Calculated properties

transition-state theory on optB88-vdW//r²SCAN+rVV10 (no better than guessing on published processes) gives the initial uptake of HfCl4 with no inhibitor on bare Cu(111) versus bare amorphous Al2O3 (precursor partial pressure 10 Pa) (remark: r2SCAN+rVV10 missed its lab check on sticking probabilities; first steps on ideal surfaces, not a film's selectivity; one patch of a glass that a learned potential made; the limits are for a further step that takes 1 s or no time; this approach missed its lab check on selectivity; uptake on bare Al2O3 may be too high) a lower limit of log10 of the uptake rate on Cu(111) over that on bare Al2O3 (150 °C) of -8.1, a lower limit of log10 of the uptake rate on Cu(111) over that on bare Al2O3 (250 °C) of -9.6, a lower limit of log10 of the uptake rate on Cu(111) over that on bare Al2O3 (350 °C) of -10.6, a upper limit of log10 of the uptake rate on Cu(111) over that on bare Al2O3 (150 °C) of 0.0, a upper limit of log10 of the uptake rate on Cu(111) over that on bare Al2O3 (250 °C) of 0.0 and a upper limit of log10 of the uptake rate on Cu(111) over that on bare Al2O3 (350 °C) of 0.0. ωB97M-V//ωB97X-D3(BJ) predicts that the removal of one chlorine atom from an isolated SiCl3Br molecule to leave SiCl2Br (remark: not checked against measurements) has a bond dissociation energy (BDE) at 0 K of 4.68 eV. PBE0-D3(BJ)//ωB97X-D3(BJ) predicts that the gas-phase dissociative electron attachment e⁻ + InH(OMe) → InH + OCH3⁻ (remark: not checked against measurements) has a thermodynamic energy threshold E_thr at 0 K of 0.36 eV. RPBE//rev-vdW-DF2 predicts that the surface reaction Al(CH3CH(CH2)CH3)(ads) + H(ads) → Al(ads) + CH3CH(CH3)CH3(ads) on IrAl(110) with Al/Ir termination (remark: this method puts whole depositions too far uphill) has a reaction energy relative to isolated adsorbed species, without coadsorbate interactions of 0.90 eV. transition-state theory with Eckart tunneling on ωB97M-V//ωB97X-D3(BJ) predicts that the gas-phase silylation GaF3 + SiH4 → Ga(SiH3)F2 + HF (remark: not checked against measurements) has a log10 of the high-pressure-limit rate constant (cm³ molecule⁻¹ s⁻¹) at 100 °C of -28.3, a log10 of the high-pressure-limit rate constant (cm³ molecule⁻¹ s⁻¹) at 200 °C of -25.0, a log10 of the high-pressure-limit rate constant (cm³ molecule⁻¹ s⁻¹) at 300 °C of -22.7 and a log10 of the high-pressure-limit rate constant (cm³ molecule⁻¹ s⁻¹) at 400 °C of -21.1. r²SCAN+rVV10 gives a surface O atom (bonded to Ir, and to C and Al of the adsorbate; 0.9 Å above the adsorbate-free surface's top heavy atom) beside reacted AlEt3 (split into C4H10Al (on Ir and O) and C2H5 (on O)) on Ir(111)-(2×2) with 0.25 ML of O in fcc sites (adsorbed at a surface density of 0.98 × 10¹⁴ per cm²) (remark: other products may be lower) a length of the O–Ir bond of 2.15 Å, an O(surface)-C(adsorbate) bond distance of 1.43 Å and an O(surface)-Al(adsorbate) bond distance of 1.79 Å. TASK gives Si4O5N2/Si(001) interface with a nearby oxygen vacancy (1.5 Å deep in the a-Si4O5N2 layer measured from interface 1, bonded to 2 Si) (remark: one site in one model; shallow levels aren't counted) a stable defect charge state q from VBM to CBM of Si of 0.00 e. ωB97M-V//r²SCAN+rVV10 gives the reaction GeH4(g) + Cl* → H* + GeH3Cl(g) (exchange with a surface group; the two bonds swap partners) at a surface Si atom on Si(001)-(2×1):Cl at an in-plane strain of +1.5% (lateral cell area of 2.44 nm²) (remark: not checked against measurements) an E_a (relative to the adsorbed state) of 1.62 eV, a TS energy vs. separated reactants of 1.46 eV, a reverse activation energy from the adsorbed products of 1.46 eV and a max(E_j − E_i) over all states i and later states j of the reaction path, including the desorbed state of 1.62 eV. DD-RSH-CAM gives chromium at an interstitial site in cuprite cuprous oxide (remark: this charge state isn't settled) a shortest Cr–O bond length, q = +4 of 1.95 Å and a shortest Cr–O bond length, q = 0 of 1.95 Å. transition-state theory on optB88-vdW//r²SCAN+rVV10 gives the reaction C6H6N* + H2O → aniline + OH* at a full inhibitor layer of aniline (bound by aniline → C6H6N* + ½ H2; 2.6 per nm²) on clean (110) facet of Mo (at a gas pressure of 10 Pa, in a 1.54 nm² simulation cell) (remark: r2SCAN+rVV10 missed its lab check on layers' densities and losses) an Arrhenius activation energy E_a with the adsorbed state as initial state, T = 250 °C of 1.30 eV, a lg(k/s⁻¹) for the reaction starting from the adsorbed state, 250 °C of -2.7, a log10(k_−1/s⁻¹) for the reverse step at 250 °C of 9.1, a −k_B d ln k_des/d(1/T) of the gaseous product at 250 °C of 1.00 eV, a log10 k_des (k_des in s⁻¹) for the gaseous product at 250 °C of 11.0 and a log10 of the reactive sticking coefficient at 250 °C of -15.0. GGA-PBEsol gives the band of the torsion of OH bonded to Si (one mode per cell) at the reacting site before the step O-HfCl3* + H2S → O-HfCl2(SH)* + HCl (earlier: HfCl4 binds at O-H and loses Cl as HCl) on α-cristobalite SiO2(101) with 4.9 single silanols per nm² (1.6 nm² cell) (remark: not checked against measurements; rough, from few k-points) an IR intensity per cell summed over both in-plane directions of 110 km/mol. ωB97M-V//PBE0-D3(BJ) predicts that the gas-phase reaction BH2(tBu) → BH + isobutane (remark: not checked against measurements) has a ΔH_298K for the reaction of 346.2 kJ mol⁻¹, a reaction Gibbs free energy at 298 K and 1 bar of 307 kJ mol⁻¹, a reaction Gibbs free energy at 500 K and 1 bar of 281 kJ mol⁻¹ and a reaction Gibbs free energy at 700 K and 1 bar of 255 kJ mol⁻¹. r²SCAN gives a 3C-SiC crystal (F-43m) with 3.0×10²¹ nitrogen atoms per cubic centimeter incorporated on 6.25% of its silicon sites (periodically repeated neutral impurity with 3m point symmetry, at the pure host's r2SCAN lattice constants, SOC not included) (remark: not checked against measurements; one dopant per cell can't show mixed charge states) a free carriers per dopant in the host bands of 0.00. a collision-limit estimate on CCSD(T)//PBE0-D3(BJ) with Lindemann falloff gives the gas-phase reaction Al(CH3)ClI → Al(CH3)I + Cl (remark: not checked against measurements) a log10 of an upper bound on the rate constant in s⁻¹ at 300 °C, in 100 Pa of N2 of -28.0. RPBE predicts that silicon on a lattice site complexed with hydrogen at an interstitial site in diamond-cubic germanium (Fd-3m) (at the measured lattice, charge -1, C3v symmetry, local vibrational mode: the highest of 3, mainly a stretch of Si-H) (remark: the cell may be too small; rough, as the stretch pulls hard on its neighbours) has a harmonic wavenumber for a supercell of 64 lattice sites with single-k-point sampling of 1632 cm^-1. HSE gives a germanium self-interstitial in zincblende SiGe (F-43m) (ordered alloy, total magnetic moment 1 μB for q = +1 and 0 μB for q = 0, metastable configuration for q = +1) (remark: one charge is never the lowest (negative U); the same atoms are lower as another defect; such values missed their lab check) an E_rel (q = +1, from the q = 0 geometry) of 0.28 eV and an E_rel (q = 0, from the q = +1 geometry) of 0.44 eV.